HSE gives Ag3SbS3 in R3 a calculated least direct gap of 2.31 eV.

r2SCAN+U predicts that Sr2CuFeO6 in Fm-3m has a density of 5.76 g/cm³ and a states at Fermi level of 0.493 per eV per atom.

GGA-PBE gives Cu2ZnSiTe4 in I-4 a volume of 27.4 Å³/atom.

r²SCAN gives hexagonal Sc₃Cu₂Hg₄ in P-6, #174 a volume of 19.0 Å³/atom.

r2SCAN+rVV10 predicts that orthorhombic CuSe₂Cl in I2₁2₁2₁, #24 has a volume of 24.4 Å³/atom.

HSE predicts that tetragonal MnRuO₄ in I4₁md, #109 has a largest atomic moment of 2.60 μB and a magnetisation of 0.00 T.

r²SCAN gives tetragonal CePt₃Si in P4mm, #99 a largest atomic moment of 0.90 μB, a magnetisation of 0.13 T, a size of the spin polarisation at Fermi level of 21 % and a lead of parallel spins over the best other order of 38.5 meV per magnetic atom. When it is measured, the ordered moment is 0.16 μB (tetragonal P4mm, CePt3B type, for Ce, approximate).

r2SCAN+U+rVV10 gives CsW2F7 in P4/mmm a largest atomic moment of 1.43 μB, a magnetisation of 0.00 T and a lead of parallel spins over the best other order of -87 meV per magnetic atom.

GGA-PBE predicts that tetragonal MgC₂N₄H₂ in P-4, #81 has a volume of 17.6 Å³/atom.

derived from r2SCAN and from AFQMC on cohesion (with the RPA's size correction) predicts that α-LiAlO₂ in R-3m, #166 has a cohesive energy by AFQMC per volume of 0.713 eV/Å³.

r2SCAN+U gives monoclinic Cs₃FeF₅ in C2/c, #15 a volume of 23.0 Å³/atom.

r²SCAN predicts that tetragonal Y₃C₄S in I4/mmm, #139 has a magnetic moment of 0.00 μB/atom.

HSEsol gives trigonal Li₂BaTe₂ in P-3m1, #164 a magnetic moment of 0.00 μB/atom.

GGA-PBE gives Zr2SiB2 in P-6m2 a volume of 13.7 Å³/atom.

HSE gives cubic Ca₄Sb₃ in I-43d, #220 a calculated band gap of 0.00 eV.

r²SCAN predicts that tetragonal HgTi₂OTe₂ in P4/mmm, #123 has a largest atomic moment of 0.48 μB, a magnetisation of 0.00 T, a size of the spin polarisation at Fermi level of 0.0 % and a lead of parallel spins over the best other order of -24 meV per magnetic atom.